[hybrid DFT (HSE06)] trigonal Ag₂₅Bi₃O₁₈ (space group P3̄): calculated E_gap = 1.10 eV
[r2SCAN+rVV10] (NH4)2Cd(NH3)2(C2O4)Cl2 (space group P-1): calculated E_gap = 3.77 eV